| Crystal | Symmetry | Method | Remark | Highest optical phonon frequency at Γ [cm-1] |
|---|---|---|---|---|
| Zr2Ru6C | Fm-3m | DFT-PBEsol | without LO-TO splitting | 575 |